First-principles data

short-circuited metal-insulator-metal stack (metal: Ta(111), insulator: wurtzite Al0.86B0.14N(0001)), 8-cation-plane film, ordering with zigzag chains of the rarer cation, bcc Ta electrodes strained to the film lattice, single-domain polarization | r²SCAN+rVV10 (remark: not checked against measurements) | bulk ⟨Δz⟩ (mean out-of-plane polar cation–anion offset) 0.56 Å